Simulation summary

harmonic transition-state theory on optB88-vdW//rev-vdW-DF2 gives the reaction Ru(cyclo[C(CH2CH2)CHCHCHCHCH])* → Ru* + cyclo[C(CH2CH2)CHCHCHCHCH]* on Ru(10-15) (remark: the same calculation in rev-vdW-DF2 missed its lab check on barriers; the barrier may be too low, as DFT didn't follow the whole path) a decadic logarithm of the forward rate coefficient in s⁻¹ at 200 °C of 1.9, a decadic logarithm of the forward rate coefficient in s⁻¹ at 300 °C of 3.8, a decadic logarithm of the forward rate coefficient in s⁻¹ at 400 °C of 5.1 and a log10 of the backward rate constant in site⁻¹ s⁻¹ at 300 °C and unit coverages of 5.7. harmonic transition-state theory on r²SCAN+rVV10//rev-vdW-DF2 predicts that Mo(PF2)2(PF3)2* dissociation into Mo(PF2)(PF3)2* and PF2* on Mo(110) (remark: the same calculation in rev-vdW-DF2 missed its lab check on barriers; an earlier saddle may be higher) has a decadic logarithm of the forward rate coefficient in s⁻¹ at 200 °C of 6.2, a decadic logarithm of the forward rate coefficient in s⁻¹ at 300 °C of 7.3, a decadic logarithm of the forward rate coefficient in s⁻¹ at 400 °C of 8.1 and a log10 of the backward rate constant in site⁻¹ s⁻¹ at 300 °C and unit coverages of 8.0. harmonic transition-state theory on RPBE//rev-vdW-DF2 predicts that the step with initial state cyclo[CCCHCHCHCH]* and final state CCHCHCHCHC* on Rh (111) (remark: the barrier may be too low, as DFT didn't follow the whole path) has a decadic logarithm of the forward rate coefficient in s⁻¹ at 200 °C of 5.2, a decadic logarithm of the forward rate coefficient in s⁻¹ at 300 °C of 6.6, a decadic logarithm of the forward rate coefficient in s⁻¹ at 400 °C of 7.6 and a log10 kb(300 °C) in s⁻¹, backward reaction of 6.9. harmonic transition-state theory on optB88-vdW//rev-vdW-DF2 gives Mo(PF3)4(ads) → Mo(PF3)3(ads) + PF3(ads) on hexagonal MoSi2(10-11) (Si termination) (remark: the same calculation in rev-vdW-DF2 missed its lab check on barriers) a decadic logarithm of the forward rate coefficient in s⁻¹ at 200 °C of 6.8, a decadic logarithm of the forward rate coefficient in s⁻¹ at 300 °C of 7.9, a decadic logarithm of the forward rate coefficient in s⁻¹ at 400 °C of 8.6 and a log10 of the backward rate constant in site⁻¹ s⁻¹ at 300 °C and unit coverages of -5.3. harmonic transition-state theory on rev-vdW-DF2 predicts that the elementary step CH2* + * → CH* + H* on Ir(211) (remark: this method missed its lab check on barriers) has a decadic logarithm of the forward rate coefficient in s⁻¹ at 200 °C of 8.3, a decadic logarithm of the forward rate coefficient in s⁻¹ at 300 °C of 9.0, a decadic logarithm of the forward rate coefficient in s⁻¹ at 400 °C of 9.6 and a log10 of the backward rate constant in site⁻¹ s⁻¹ at 300 °C and unit coverages of 5.1. harmonic transition-state theory on optB88-vdW//rev-vdW-DF2 predicts that the formation of 2 CCC* from open-chain C6* on Al3Ta(110) with Al termination (chain-C6: a chain of bare carbon atoms) (remark: the same calculation in rev-vdW-DF2 missed its lab check on barriers) has a decadic logarithm of the forward rate coefficient in s⁻¹ at 200 °C of 2.2, a decadic logarithm of the forward rate coefficient in s⁻¹ at 300 °C of 4.1, a decadic logarithm of the forward rate coefficient in s⁻¹ at 400 °C of 5.5 and a log10 of the backward rate constant in site⁻¹ s⁻¹ at 300 °C and unit coverages of -16.3. harmonic transition-state theory on optB88-vdW//rev-vdW-DF2 predicts that the reaction NiCl2* + H* → NiCl* + HCl* on the Ni/Si-terminated NiSi(111) surface (remark: the same calculation in rev-vdW-DF2 missed its lab check on barriers; the saddle is only one stage's, and another may be higher; a lower minimum lies just before the saddle; DFT didn't follow the whole path) has a log10 k_fwd (s⁻¹ per site, unit coverages) at 200 °C of 1.2, a log10 k_fwd (s⁻¹ per site, unit coverages) at 300 °C of 3.3 and a log10 k_fwd (s⁻¹ per site, unit coverages) at 400 °C of 4.8. harmonic transition-state theory on optB88-vdW//rev-vdW-DF2 predicts that Al(CH3)Cl(ads) → Al(CH3)(ads) + Cl(ads) on Al-terminated RuAl(100) (remark: the same calculation in rev-vdW-DF2 missed its lab check on barriers) has a decadic logarithm of the forward rate coefficient in s⁻¹ at 200 °C of 7.4, a decadic logarithm of the forward rate coefficient in s⁻¹ at 300 °C of 8.4, a decadic logarithm of the forward rate coefficient in s⁻¹ at 400 °C of 9.1 and a log10 of the backward rate constant in site⁻¹ s⁻¹ at 300 °C and unit coverages of 12.3.